First-principles data

GaIn₅Zn₆As₆Te₆ (P1, #1) | r²SCAN+rVV10 | magnetic moment 0.00 μ_B/atom
Ti19N20 (I4/m) | r2SCAN | magnetic moment 0.00 μ_B/atom